DFT results

compound  space group  method  volume [Å³ per atom]
CsNaTiO3  Cmcm, no. 63  DFT-PBE  16.4
Al(OH)2F·H2O  Cmc21, no. 36  r2SCAN+rVV10  7.6